DFT results

Crystal  Symmetry  Theory  Result
lead holmium copper selenide PbHoCuSe3  Pnma, orthorhombic  r2SCAN  Pb root mean square displacement (1D RMSD) at 298 K 0.177 angstrom; Ho root mean square displacement (1D RMSD) at 298 K 0.097 angstrom; Cu root mean square displacement (1D RMSD) at 298 K 0.130 angstrom; Se root mean square displacement (1D RMSD) at 298 K 0.100 angstrom
LaCu3Co4O12  Im-3  r2SCAN+U  La root mean square displacement (1D RMSD) at 298 K 0.052 angstrom; Cu root mean square displacement (1D RMSD) at 298 K 0.053 angstrom; Co root mean square displacement (1D RMSD) at 298 K 0.048 angstrom; O root mean square displacement (1D RMSD) at 298 K 0.065 angstrom
zirconium palladium gallium antimonide Zr2Pd2GaSb  I-42d, tetragonal  r2SCAN  Zr root mean square displacement (1D RMSD) at 298 K 0.068 angstrom; Pd root mean square displacement (1D RMSD) at 298 K 0.072 angstrom; Ga root mean square displacement (1D RMSD) at 298 K 0.078 angstrom; Sb root mean square displacement (1D RMSD) at 298 K 0.069 angstrom
potassium praseodymium chloride K2PrCl5  Pnma, orthorhombic  r2SCAN+rVV10  K root mean square displacement (1D RMSD) at 298 K 0.151 angstrom; Pr root mean square displacement (1D RMSD) at 298 K 0.112 angstrom; Cl root mean square displacement (1D RMSD) at 298 K 0.139 angstrom
intermetallic Ti2Ag  I4/mmm, tetragonal  r2SCAN  Ti root mean square displacement (1D RMSD) at 298 K 0.074 angstrom; Ag root mean square displacement (1D RMSD) at 298 K 0.089 angstrom
CaY2Se4  Imma  r2SCAN+rVV10  Ca root mean square displacement (1D RMSD) at 298 K 0.099 angstrom; Y root mean square displacement (1D RMSD) at 298 K 0.091 angstrom; Se root mean square displacement (1D RMSD) at 298 K 0.093 angstrom
lanthanum zinc iron oxide La2ZnFeO6  R-3, rhombohedral  r2SCAN+U  La root mean square displacement (1D RMSD) at 298 K 0.082 angstrom; Zn root mean square displacement (1D RMSD) at 298 K 0.068 angstrom; Fe root mean square displacement (1D RMSD) at 298 K 0.063 angstrom; O root mean square displacement (1D RMSD) at 298 K 0.112 angstrom
K2PtCl4  P4/mmm  r2SCAN+rVV10  K root mean square displacement (1D RMSD) at 298 K 0.158 angstrom; Pt root mean square displacement (1D RMSD) at 298 K 0.128 angstrom; Cl root mean square displacement (1D RMSD) at 298 K 0.149 angstrom
zinc platinum fluoride ZnPtF6  R-3, rhombohedral  r2SCAN  Zn root mean square displacement (1D RMSD) at 298 K 0.095 angstrom; Pt root mean square displacement (1D RMSD) at 298 K 0.082 angstrom; F root mean square displacement (1D RMSD) at 298 K 0.115 angstrom
barium scandium molybdenum oxide Ba3Sc2MoO9  P-3m1, trigonal  r2SCAN  Ba root mean square displacement (1D RMSD) at 298 K 0.079 angstrom; Sc root mean square displacement (1D RMSD) at 298 K 0.062 angstrom; Mo root mean square displacement (1D RMSD) at 298 K 0.054 angstrom; O root mean square displacement (1D RMSD) at 298 K 0.089 angstrom
indium(III) chloride (InCl3)  C2/m, monoclinic  r2SCAN+rVV10  In root mean square displacement (1D RMSD) at 298 K 0.139 angstrom; Cl root mean square displacement (1D RMSD) at 298 K 0.154 angstrom
BaSrZn2O2Te2  P3m1, trigonal  r2SCAN  Ba root mean square displacement (1D RMSD) at 298 K 0.102 angstrom; Sr root mean square displacement (1D RMSD) at 298 K 0.101 angstrom; Zn root mean square displacement (1D RMSD) at 298 K 0.113 angstrom; O root mean square displacement (1D RMSD) at 298 K 0.108 angstrom; Te root mean square displacement (1D RMSD) at 298 K 0.101 angstrom